Simulation summary

| formula | symmetry | functional | largest magnetic moment from the spin density integrated over an atomic sphere [μB] |
|---|---|---|---|
| MgNiCm2O6 | R-3, no. 148 | r2SCAN+U | 6.39 |
| Ca2MnIr4Si3 | P-4m2, no. 115 | r²SCAN | 3.52 |
| NbCoAuZn | P4mm | r²SCAN | 1.53 |
| KFe2As2 | I4/mmm, no. 139 | r²SCAN | 2.94 |